DFT results

| crystal | symmetry | system | theory | result |
|---|---|---|---|---|
| Mg3CdS4 | Pmn21 | - | HSE06 | calculated least direct gap 3.93 eV |
| Pt2MnAl | #123 | - | r2SCAN | largest atomic moment 3.97 μB; magnetisation 0.00 T; size of the spin polarisation at Fermi level 0.00 %; lead of parallel spins over the best other order -131 meV per magnetic atom |
| NaCu5S3 | P6322 | - | r2SCAN | volume 16 Å³ per atom |
| Pb2MgSe3 | #164 | - | r2SCAN+rVV10 | shear modulus 30 GPa; Young's modulus 77 GPa |
| Rb2CdO2 | I4/mmm | - | HSE06 | calculated band gap 3.0 eV |
| skutterudite Sn3Ir2S3 | - | - | r2SCAN | bulk modulus 114 GPa |
| chalcopyrite BeSiN2 | - | - | r2SCAN | electron effective mass 0.36 electron masses |
| KLa2AgTe4 | P2/m | - | r2SCAN+rVV10 | magnetic moment 0.0 μB per atom |
| Ca3Al2As4 | #58 | - | r2SCAN+rVV10 | magnetic moment 0.0 μB per atom |
| MgZrNi3ZnSb3 | #8 | - | r2SCAN+rVV10 | mean energy of a set of vacancies 1.60 eV |
| (10-1)-oriented PdSbO4 surface | #14 | - | r2SCAN | surface energy 1.1 J/m² |
| Ba2La5As4S3 | #139 | compare: mixture | PBEsol | band gap in PBEsol 0.00 eV |
| AlV2Se4 | #227 | - | r2SCAN+rVV10 | largest atomic moment 2.13 μB; magnetisation 0.00 T; size of the spin polarisation at Fermi level 0.00 %; lead of parallel spins over the best other order -8 meV per magnetic atom |
| LiCuSi2B12 | Cc | - | r2SCAN | shear modulus 134 GPa; Young's modulus 322 GPa |
| Ra3SnSi3Se | #12 | - | r2SCAN+rVV10 | volume 34 Å³ per atom |
| (001)-oriented Ba5Hg3O surface | #129 | - | r2SCAN+rVV10 | surface energy 0.3 J/m² |